When an F atom (in F5W; bonded to W; F-W 1.84 Å; one of 2 alike) of the adsorbed product of the step O-H* + WF6 → O-WF5* + HF on OH-terminated bixbyite In2O3(111) with a bridging OH density of 3.4 nm⁻² (coverage 0.56 × 10¹⁴ cm⁻²) is calculated with r2SCAN on r2SCAN+rVV10 geometries (remark: the product may have lower forms; less sure, as electrons probably drifted into a level that the hole pulls down), the F Bader charge (core-hole state, incl. hole charge) is 0.06 e and the gain in QTAIM electron population of the adsorbate due to the core hole (exaggerates the charge transfer) is 0.36. We ran r2SCAN on r2SCAN+rVV10 geometries on an F atom (bonded to Xe, and to Hf of the surface) of intact adsorbed XeF2 on bare (001) surface of monoclinic HfO2 (coverage 0.95 × 10¹⁴ cm⁻²) (remark: the surface is metastable, as it has a lower form; at best metastable, as a reacted form is lower) and found that its Bader atomic charge q(F) in the electronic ground state is -0.66 e.